Calculated properties

crystal & symmetry & system & method & remark & result \\
\hline
Pt$_{4}$PdNi$_{3}$Ge$_{8}$ & Cm, monoclinic & substitutional copper on the nickel site (Cu$_{\mathrm{Ni}}$) (site 3 of 3), on 1 of 6 sublattice sites & DFT (PBEsol) & - & electronic density of states near the Fermi level (within about 0.4 eV) 0.308 states/eV per atom \\
Ti$_{4}$WAl$_{2}$C$_{3}$ & R3m, rhombohedral & - & HSE06 hybrid DFT & - & electronic density of states near the Fermi level (within about 0.4 eV) 0.248 states/eV per atom \\
ordered Mg$_{0.375}$Zn$_{0.625}$S & P3m1, trigonal & substitutional nitrogen on the sulfur site (N$_{\mathrm{S}}$) (site 5 of 8), on 1 of 24 sublattice sites & DFT-LDA & doubtful: it includes the strain energy of another functional's geometry & energy of substitution 2.56 eV \\
o-silicon diphosphide & Pnma, orthorhombic & - & r²SCAN+D3(BJ) & - & lattice parameter a 10.12 Å; b-axis lattice constant 3.430 Å; c lattice constant 14.04 Å; crystallographic density D$_{x}$ 2.454 g cm⁻³; avg. NN distance r$_{NN}$ 2.243 Å; average interlayer spacing 7.020 Å \\
Ta5Ru6Pt & Immm & (001) surface, 19.0 Å film & HSE06 hybrid DFT & doubtful: it includes the strain energy of another functional's geometry & surface energy per unit area 3.04 J/m² \\
CaRuSn & P4/nmm & - & DFT (PBEsol) & - & average volume per atom 23.1 Å³/atom \\
V$_{4}$C$_{2}$Si & Cmcm, orthorhombic & neutral vanadium vacancy (Vac$_{\mathrm{V}}$) (3-fold site), supercell size: 42 atoms & DFT (PBEsol) & - & electronic density of states near the Fermi level (within about 0.4 eV) 0.586 states/eV per atom \\
Ca$_{2}$RhPt$_{3}$Si$_{4}$ & P-4m2, tetragonal & neutral platinum vacancy (V$_{\mathrm{Pt}}$) (4-fold site), 40-atom cell, μ$_{i}$ = μ$_{i}$(pure element) & DFT-LDA & doubtful: it includes the strain energy of another functional's geometry & formation enthalpy 3.04 eV \\
HfZrNi$_{2}$Au & Cmmm, orthorhombic & - & DFT (PBEsol) & - & enthalpy of formation -0.61 eV/atom \\
MgScPt & P31m & Au substituting for Pt (next to 6 Mg and 3 Sc), 1 in 18 & HISS & - & electronic density of states near the Fermi level (within about 0.4 eV) 0.522 states/eV per atom \\
alpha-anhydrous magnesium chloride & R-3m, rhombohedral & 2D sheet, 1 monolayer & rev-vdW-DF2 & - & m$_{e}$* 0.41 mₑ \\
Zr$_{5}$C$_{3}$N$_{2}$ & R-3m, rhombohedral & neutral nitrogen vacancy (V$_{\mathrm{N}}$), supercell size: 40 atoms & DFT (PBEsol) & - & electronic density of states near the Fermi level (within about 0.4 eV) 0.230 states/eV per atom \\
Al₆Cu₂CoIr & P3m1, trigonal & neutral point defect V_Co, 40-atom cell, from the pure elements & HSE06 hybrid DFT & doubtful: it includes the strain energy of another functional's geometry & formation enthalpy 1.34 eV \\
Ta$_{3}$NbW$_{2}$Ru$_{2}$ & Pmm2, orthorhombic & neutral ruthenium vacancy (V$_{\mathrm{Ru}}$), supercell size: 32 atoms & r2SCAN meta-GGA & - & electronic density of states near the Fermi level (within about 0.4 eV) 0.487 states/eV per atom \\
TiCo & Pnma, orthorhombic & (100) slab, 10.4 Å thick & r²SCAN+rVV10 & - & electronic density of states near the Fermi level (within about 0.2 eV) 0.780 states/eV per atom \\
K$_{2}$SrThS$_{4}$ & P2/m, monoclinic & neutral potassium vacancy (V$_{\mathrm{K}}$) (site 2 of 2), supercell size: 48 atoms & HSE06 hybrid DFT & - & computed largest energy gap near the Fermi level 3.264 eV; computed energy gap between occupied and unoccupied states 0.000 eV \\
Al$_{2}$PN & Cm, monoclinic & - & DFT (PBEsol) & - & modulus of rigidity (Hill average) 65.45 GPa; Hill-averaged Young's modulus 168.1 GPa; Poisson's ratio (Voigt–Reuss–Hill average) 0.284; Vickers hardness (empirical model) 9.884 GPa; longitudinal acoustic velocity (polycrystalline average) 8.783 km s⁻¹ \\
YWN$_{3}$ & C2/m, monoclinic & (010) slab, 5.3 Å thick & MS-PBEl & - & ionization energy 5.00 eV \\
La$_{2}$GaN$_{3}$ & C2/c, monoclinic & (001) slab, 17.8 Å thick & r²SCAN+D3(BJ)-ATM+SOC & - & surface energy per unit area 1.54 J/m² \\
spinel magnesium orthogermanate & - & substitutional tellurium on the magnesium site (Te$_{\mathrm{Mg}}$), on 1 of 16 sublattice sites & PBE0 & - & computed energy gap between occupied and unoccupied states 2.570 eV \\
LuScHfO$_{5}$ & Cmc2$_{1}$, orthorhombic & substitutional nitrogen on the oxygen site (N$_{\mathrm{O}}$) (site 2 of 5), on 1 of 20 sublattice sites & HSE06 hybrid DFT & - & computed largest energy gap near the Fermi level 3.571 eV; computed energy gap between occupied and unoccupied states 2.004 eV; total spin moment per cell 1 Bohr magnetons; maximum local spin moment 0.684 Bohr magnetons \\
MgCdSSe & Pmn2$_{1}$, orthorhombic & (110) slab, 10.8 Å thick & sX-LDA & - & ionization energy 6.70 eV \\
Y$_{5}$HfP$_{6}$ & C2/m, monoclinic & - & MACE-MPA-0 (machine-learned potential) & - & average volume per atom 21.8 Å³/atom \\
AlIn2B3P3Sb3 & P31m & - & BEEF-vdW & - & average volume per atom 21.6 Å³/atom \\
NaBe$_{4}$As$_{3}$ & R-3m, rhombohedral & neutral beryllium vacancy (V$_{\mathrm{Be}}$) (4-fold site), supercell size: 32 atoms & r2SCAN meta-GGA & - & computed largest energy gap near the Fermi level 0.906 eV; computed energy gap between occupied and unoccupied states 0.000 eV \\
Cs$_{2}$BaSn$_{2}$Te$_{4}$ & C2/m, monoclinic & neutral tellurium vacancy (V$_{\mathrm{Te}}$) (7-fold site), 27-atom cell, μ$_{i}$ = μ$_{i}$(pure element) & PET-OMat-S (machine-learned potential) & - & formation enthalpy 1.93 eV \\
GaAl$_{3}$PAs$_{3}$ & Pmm2, orthorhombic & - & r2SCAN meta-GGA & - & lattice parameter a 3.978 Å; b-axis lattice constant 7.959 Å; c lattice constant 5.616 Å \\
Co$_{2}$AgCu & I4/mmm, tetragonal & (100) slab, 5.3 Å thick & vdW-DF & - & electron work function 4.21 eV \\
trigonal lithium metaniobate & - & substitutional zirconium on the lithium site (Zr$_{\mathrm{Li}}$), on 1 of 8 sublattice sites & r2SCAN meta-GGA & doubtful: the moment doesn't fit the electron count, so bands are partly filled on this k-mesh & total spin moment per cell 1.741 Bohr magnetons; maximum local spin moment 0.183 Bohr magnetons \\
ZrCd3 & Pm-3m & (111) surface, 10.0 Å film & HSE06 hybrid DFT & - & electron work function 3.94 eV \\
Mg3HfAu4 & P4/mmm & - & r2SCAN meta-GGA & - & electronic density of states near the Fermi level (within about 0.4 eV) 0.435 states/eV per atom \\
Co$_{2}$PtNi$_{2}$ & I4/mmm, tetragonal & - & DFT (PBEsol) & - & electronic density of states near the Fermi level (within about 0.2 eV) 1.172 states/eV per atom; spin polarization near the Fermi level -63.11 %; modulus of rigidity (Hill average) 109.4 GPa; Hill-averaged Young's modulus 285.3 GPa; C$_{11}$ 430.5 GPa; C$_{12}$ 119.7 GPa \\